{"formula": "amorphous In-Zn mixed oxide with a molar In-to-Zn ratio of 1:3", "case": "O atom (bonded to 3 Zn; to 4 Zn without the defect; 2.60 Å from the defect) at interstitial H (charge +1; as a hydroxyl; nearest metals Zn at 2.3 Å, Zn at 2.4 Å, Zn at 2.5 Å, Zn at 2.8 Å and In at 3.3 Å)", "xc": "LAK on r2SCAN geometries", "remark": "such values missed their lab check; a learned potential made the glass; includes a lasting rearrangement of the glass", "C_Q(¹⁷O) [MHz]": 4.67}
{"formula": "amorphous In-Ga-Zn oxide (In:Ga:Zn = 2:3:1)", "case": "O atom (bonded to 2 In and 1 Ga; 2.93 Å from the defect) at an O vacancy holding two H (charge 0; as two H on metals; the missing O was bonded to 1 In and 2 Ga; nearest metals Ga at 2.0 Å, In at 2.1 Å, Ga at 2.5 Å, In at 3.0 Å and Ga at 3.4 Å)", "xc": "HSE06 on r2SCAN geometries", "remark": "such values missed their lab check; a learned potential made the glass", "C_Q(¹⁷O) [MHz]": 5.15}
{"formula": "amorphous In-Ga mixed oxide with a molar In-to-Ga ratio of 1:5", "case": "O atom (bonded to 1 In and 2 Ga at 1.82 to 2.14 Å), defect-free, quenched sample 8", "xc": "HSE06 on r2SCAN geometries", "remark": "such values missed their lab check; a learned potential made the glass", "C_Q(¹⁷O) [MHz]": 5.57}
{"formula": "non-crystalline In–Ga–Zn oxide with [In]:[Ga]:[Zn] = 2:1:3", "case": "O atom (bonded to 4 In; 4.00 Å from the defect) at an O vacancy (charge 0; the missing O was bonded to 3 In and 1 Zn; nearest metals In at 1.9 Å, Zn at 2.3 Å, In at 2.4 Å, In at 2.5 Å and Zn at 2.8 Å)", "xc": "LAK on r2SCAN geometries", "remark": "such values missed their lab check; a learned potential made the glass; it may ionize in a larger cell", "C_Q(¹⁷O) [MHz]": -1.91}
{"formula": "amorphous In-Ga-Zn oxide (In:Ga:Zn = 2:1:2)", "case": "O atom (bonded to 2 In and 2 Zn; 3.53 Å from the defect) at an O vacancy holding one H (charge +1; as H on metal; the missing O was bonded to 2 Ga and 1 Zn; nearest metals Ga at 1.7 Å, Zn at 2.1 Å, Ga at 2.8 Å, Zn at 2.9 Å and In at 3.4 Å)", "xc": "HSE06 on r2SCAN geometries", "remark": "such values missed their lab check; a learned potential made the glass; includes a lasting rearrangement of the glass", "C_Q(¹⁷O) [MHz]": 4.15}
{"formula": "glassy Ga2O3", "case": "O atom (bonded to 3 Ga; 3.63 Å from the defect) at an O vacancy with one H 2.5 Å away (charge -1; as H on metal; the missing O was bonded to 3 Ga; the metals nearest to the vacant site are Ga at 1.1 Å, Ga at 1.6 Å, Ga at 2.5 Å, Ga at 3.1 Å and Ga at 3.4 Å)", "xc": "HSE06 on r2SCAN geometries", "remark": "such values missed their lab check; a learned potential made the glass; metals trap two of the electrons", "C_Q(¹⁷O) [MHz]": 4.35}
{"formula": "amorphous In-Zn mixed oxide with a molar In-to-Zn ratio of 1:2", "case": "O atom (bonded to 3 In; 3.32 Å from the defect) at an O vacancy (charge 0; the missing O was bonded to 2 In and 2 Zn; nearest metals In at 1.8 Å, Zn at 1.8 Å, Zn at 2.5 Å, In at 2.7 Å and Zn at 3.1 Å)", "xc": "HSE06 on r2SCAN geometries", "remark": "such values missed their lab check; a learned potential made the glass; the sign means little, as η is near 1", "C_Q(¹⁷O) [MHz]": 4.01}
{"formula": "glassy In2O3", "case": "O atom (bonded to 4 In; 1.75 Å from the defect) at interstitial H (charge -1; as a hydroxyl; nearest metals In at 2.3 Å, In at 2.6 Å, In at 2.7 Å, In at 2.9 Å and In at 3.0 Å)", "xc": "HSE06 on r2SCAN geometries", "remark": "such values missed their lab check; a learned potential made the glass; metals trap two of the electrons, and in HSE06 such forms are almost never as stable as charge +1; includes a lasting rearrangement of the glass", "C_Q(¹⁷O) [MHz]": -2.36}
{"formula": "amorphous In-Ga oxide (In:Ga = 3:1)", "case": "O atom (bonded to 4 In at 2.09 to 2.26 Å), defect-free, quenched sample 8", "xc": "r²SCAN", "remark": "such values missed their lab check; a learned potential made the glass", "C_Q(¹⁷O) [MHz]": 2.76, "asymmetry parameter of the nuclear quadrupole interaction": 0.82}
{"formula": "non-crystalline In–Ga–Zn oxide with [In]:[Ga]:[Zn] = 1:1:4", "case": "O atom (bonded to 4 Zn; 3.97 Å from the defect) at interstitial H (charge -1; as a hydroxyl; nearest metals Zn at 2.5 Å, Zn at 2.5 Å, Zn at 2.5 Å, Zn at 2.8 Å and Ga at 3.2 Å)", "xc": "LAK on r2SCAN geometries", "remark": "such values missed their lab check; a learned potential made the glass; it may ionize in a larger cell; metals trap two of the electrons, and in HSE06 such forms are almost never as stable as charge +1", "C_Q(¹⁷O) [MHz]": 3.74}
{"formula": "amorphous In-Ga mixed oxide with a molar In-to-Ga ratio of 2:1", "case": "O atom (bonded to 3 In at 2.05 to 2.09 Å), defect-free, quenched sample 3", "xc": "HSE06 on r2SCAN geometries", "remark": "such values missed their lab check; a learned potential made the glass", "C_Q(¹⁷O) [MHz]": 5.82}
{"formula": "amorphous Ga-Zn mixed oxide with a molar Ga-to-Zn ratio of 1:2", "case": "O atom (bonded to 1 Ga and 3 Zn at 1.84 to 2.09 Å), defect-free, quenched sample 7", "xc": "r²SCAN", "remark": "such values missed their lab check; a learned potential made the glass", "C_Q(¹⁷O) [MHz]": 3.44, "asymmetry parameter of the nuclear quadrupole interaction": 0.81}
{"formula": "InGaZnO4 (amorphous, quench rate = 3 K/ps)", "case": "O atom (bonded to 1 In and 2 Ga; 2.98 Å from the defect) at an O vacancy with one H 2.1 Å away (charge -1; as H on metal; the missing O was bonded to 2 In, 1 Ga and 1 Zn; the metals nearest to the vacant site are In at 1.3 Å, In at 2.1 Å, Ga at 2.3 Å, Zn at 2.7 Å and Ga at 3.4 Å)", "xc": "LAK on r2SCAN geometries", "remark": "such values missed their lab check; a learned potential made the glass; metals trap two of the electrons, and in HSE06 such forms are almost never as stable as charge +1", "C_Q(¹⁷O) [MHz]": 3.55}
{"formula": "amorphous Ga-Zn oxide (Ga:Zn = 5:1)", "case": "O atom (bonded to 2 Ga and 1 Zn; 3.24 Å from the defect) at an O vacancy (charge 0; the missing O was bonded to 2 Ga and 1 Zn; nearest metals Ga at 1.3 Å, Zn at 1.8 Å, Ga at 2.4 Å, Ga at 2.9 Å and Zn at 3.5 Å)", "xc": "LAK on r2SCAN geometries", "remark": "such values missed their lab check; a learned potential made the glass", "C_Q(¹⁷O) [MHz]": 5.54}
{"formula": "non-crystalline In–Ga–Zn oxide with [In]:[Ga]:[Zn] = 1:3:2", "case": "O atom (bonded to 1 In, 1 Ga and 1 Zn at 1.82 to 2.08 Å), defect-free, quenched sample 8", "xc": "HSE06 on r2SCAN geometries", "remark": "such values missed their lab check; a learned potential made the glass", "C_Q(¹⁷O) [MHz]": 4.61}
{"formula": "amorphous Ga-Zn mixed oxide with a molar Ga-to-Zn ratio of 2:1", "case": "O atom (bonded to 2 Ga and 1 Zn; 2.72 Å from the defect) at an O vacancy holding one H (charge -1; as H on metal; the missing O was bonded to 2 Ga and 2 Zn; nearest metals Ga at 1.8 Å, Zn at 2.1 Å, Zn at 2.1 Å, Ga at 2.4 Å and Ga at 3.3 Å)", "xc": "LAK on r2SCAN geometries", "remark": "such values missed their lab check; a learned potential made the glass; metals trap two of the electrons; includes a lasting rearrangement of the glass", "C_Q(¹⁷O) [MHz]": 4.79}
{"formula": "non-crystalline In–Ga–Zn oxide with [In]:[Ga]:[Zn] = 3:1:1", "case": "O atom (bonded to 2 In and 1 Zn; to 3 In and 1 Zn without the defect; 2.23 Å from the defect) at an O vacancy (charge +2; the missing O was bonded to 3 In; nearest metals In at 2.4 Å, In at 2.5 Å, In at 3.0 Å, Zn at 3.1 Å and In at 3.2 Å)", "xc": "LAK on r2SCAN geometries", "remark": "such values missed their lab check; a learned potential made the glass", "C_Q(¹⁷O) [MHz]": 2.74}
{"formula": "non-crystalline In–Ga–Zn oxide with [In]:[Ga]:[Zn] = 3:2:1", "case": "O atom (bonded to 2 In and 1 Ga; 2.84 Å from the defect) at an O vacancy holding two H (charge +2; as one H on metal and a hydroxyl; the missing O was bonded to 2 In and 2 Ga; nearest metals Ga at 1.7 Å, In at 2.3 Å, In at 2.4 Å, Ga at 2.6 Å and In at 3.5 Å)", "xc": "LAK on r2SCAN geometries", "remark": "such values missed their lab check; a learned potential made the glass", "C_Q(¹⁷O) [MHz]": 5.49}
{"formula": "non-crystalline In–Ga–Zn oxide with [In]:[Ga]:[Zn] = 5:1:6", "case": "O atom (bonded to 2 In, 1 Ga and 1 Zn; 3.47 Å from the defect) at an O vacancy (charge 0; the missing O was bonded to 2 In and 1 Ga; nearest metals In at 1.6 Å, Ga at 1.7 Å, In at 2.4 Å, Zn at 3.3 Å and In at 3.6 Å)", "xc": "HSE06 on r2SCAN geometries", "remark": "such values missed their lab check; a learned potential made the glass; it may ionize in a larger cell", "C_Q(¹⁷O) [MHz]": 1.98}
{"formula": "amorphous Ga-Zn mixed oxide with a molar Ga-to-Zn ratio of 1:1", "case": "O atom (bonded to 2 Ga and 1 Zn; 2.85 Å from the defect) at an O vacancy (charge +2; the missing O was bonded to 2 Ga and 1 Zn; nearest metals Ga at 1.7 Å, Ga at 2.0 Å, Zn at 2.3 Å, Ga at 2.6 Å and Ga at 2.7 Å)", "xc": "LAK on r2SCAN geometries", "remark": "such values missed their lab check; a learned potential made the glass", "C_Q(¹⁷O) [MHz]": 5.50}
{"formula": "non-crystalline In–Ga–Zn oxide with [In]:[Ga]:[Zn] = 1:2:1", "case": "O atom (bonded to 1 In, 1 Ga and 1 Zn; 3.85 Å from the defect) at interstitial H (charge +1; as a hydroxyl; nearest metals Ga at 2.5 Å, Zn at 2.5 Å, Zn at 2.6 Å, In at 2.8 Å and Ga at 3.0 Å)", "xc": "LAK on r2SCAN geometries", "remark": "such values missed their lab check; a learned potential made the glass", "C_Q(¹⁷O) [MHz]": 5.73}
{"formula": "amorphous In-Zn mixed oxide with a molar In-to-Zn ratio of 2:1", "case": "O atom (bonded to 3 In and 1 Zn; 2.77 Å from the defect) at an O vacancy (charge +2; the missing O was bonded to 3 In; nearest metals In at 2.3 Å, In at 2.7 Å, In at 2.8 Å, Zn at 2.9 Å and Zn at 3.0 Å)", "xc": "HSE06 on r2SCAN geometries", "remark": "such values missed their lab check; a learned potential made the glass; includes a lasting rearrangement of the glass", "C_Q(¹⁷O) [MHz]": 1.86}
{"formula": "amorphous In-Ga mixed oxide with a molar In-to-Ga ratio of 1:2", "case": "O atom (of a hydroxyl; neighbours Ga at 1.91 Å (which has 5 O), Ga at 2.07 Å (5 O), In at 2.31 Å (6 O); H at 1.003 Å; 1.0 Å from the defect) at interstitial H (charge +1; as a hydroxyl; nearest metals Ga at 2.3 Å, Ga at 2.5 Å, Ga at 2.6 Å, In at 2.8 Å and In at 2.9 Å)", "xc": "r²SCAN", "remark": "such values missed their lab check; a learned potential made the glass; the sign means little, as η is near 1", "C_Q(¹⁷O) [MHz]": -4.54, "asymmetry parameter of the nuclear quadrupole interaction": 0.95}
{"formula": "non-crystalline In–Ga–Zn oxide with [In]:[Ga]:[Zn] = 1:4:1", "case": "O atom (bonded to 2 In and 1 Ga at 1.85 to 2.14 Å), defect-free, quenched sample 5", "xc": "HSE06 on r2SCAN geometries", "remark": "such values missed their lab check; a learned potential made the glass; the sign means little, as η is near 1", "C_Q(¹⁷O) [MHz]": 5.53}
{"formula": "amorphous In-Zn mixed oxide with a molar In-to-Zn ratio of 1:5", "case": "O atom (bonded to 1 In and 3 Zn; 2.98 Å from the defect) at an O vacancy holding one H (charge -1; as H on metal; the missing O was bonded to 1 In and 3 Zn; nearest metals Zn at 1.9 Å, Zn at 2.0 Å, Zn at 2.1 Å, In at 2.6 Å and Zn at 3.1 Å)", "xc": "LAK on r2SCAN geometries", "remark": "such values missed their lab check; a learned potential made the glass; metals trap two of the electrons, and in HSE06 such forms are almost never as stable as charge +1", "C_Q(¹⁷O) [MHz]": -2.06}
{"formula": "amorphous Ga-Zn oxide (Ga:Zn = 1:5)", "case": "O atom (bonded to 2 Ga and 1 Zn at 1.86 to 2.06 Å), defect-free, quenched sample 7", "xc": "r²SCAN", "remark": "such values missed their lab check; a learned potential made the glass", "C_Q(¹⁷O) [MHz]": 4.70, "asymmetry parameter of the nuclear quadrupole interaction": 0.80}
{"formula": "amorphous In-Zn oxide (In:Zn = 5:1)", "case": "O atom (bonded to 3 In and 1 Zn; 3.22 Å from the defect) at an O vacancy (charge 0; the missing O was bonded to 3 In; nearest metals In at 1.6 Å, In at 1.7 Å, In at 2.0 Å and In at 3.8 Å)", "xc": "HSE06 on r2SCAN geometries", "remark": "such values missed their lab check; a learned potential made the glass", "C_Q(¹⁷O) [MHz]": 0.79}
{"formula": "amorphous In-Ga-Zn oxide (In:Ga:Zn = 1:3:6)", "case": "O atom (bonded to 2 Ga and 1 Zn; 3.14 Å from the defect) at an O vacancy (charge 0; the missing O was bonded to 2 Ga and 1 Zn; nearest metals Ga at 1.5 Å, Ga at 1.6 Å, Zn at 2.4 Å, Ga at 3.3 Å and Zn at 3.5 Å)", "xc": "HSE06 on r2SCAN geometries", "remark": "such values missed their lab check; a learned potential made the glass", "C_Q(¹⁷O) [MHz]": 4.76}
{"formula": "non-crystalline In–Ga–Zn oxide with [In]:[Ga]:[Zn] = 10:1:1", "case": "O atom (bonded to 3 In and 1 Zn at 1.96 to 2.18 Å), defect-free, quenched sample 6", "xc": "r²SCAN", "remark": "such values missed their lab check; a learned potential made the glass", "C_Q(¹⁷O) [MHz]": -2.74, "asymmetry parameter of the nuclear quadrupole interaction": 0.52}
{"formula": "amorphous In-Ga-Zn oxide (In:Ga:Zn = 2:1:1)", "case": "O atom (bonded to 3 In and 1 Ga; 2.56 Å from the defect) at interstitial H (charge +1; as a hydroxyl; nearest metals In at 2.5 Å, In at 2.5 Å, Ga at 2.5 Å, Ga at 2.5 Å and In at 2.9 Å)", "xc": "HSE06 on r2SCAN geometries", "remark": "such values missed their lab check; a learned potential made the glass", "C_Q(¹⁷O) [MHz]": 2.17}
{"formula": "non-crystalline In–Ga–Zn oxide with [In]:[Ga]:[Zn] = 2:2:1", "case": "O atom (bonded to 2 In and 1 Ga; 3.06 Å from the defect) at interstitial H (charge +1; as a hydroxyl; nearest metals In at 2.7 Å, Zn at 2.9 Å, In at 3.0 Å, Zn at 3.0 Å and In at 3.0 Å)", "xc": "LAK on r2SCAN geometries", "remark": "such values missed their lab check; a learned potential made the glass; includes a lasting rearrangement of the glass", "C_Q(¹⁷O) [MHz]": 4.61}